SCAN+rVV10 run on tetragonal Al₂AgTi in P4/mmm, Ti_{Al}⁰, 32-atom host supercell finished: DOS within ~0.4 eV of EF = 0.518 states/eV per atom